According to r2SCAN-D4//rev-vdW-DF2, solid Ru(C11H17)(C7H5F6) (C11H17 has SMILES CCc1c(C)c(C)[c-](C)c1C, C7H5F6 has SMILES C=C(C=C([CH2-])C(F)(F)F)C(F)(F)F) (crystal of discrete molecules, P21, 2 f.u. per primitive cell) (remark: the same calculation in rev-vdW-DF2 missed its lab check on differences between like compounds) has a ΔH_sub(298 K) of 95.5 kJ mol⁻¹.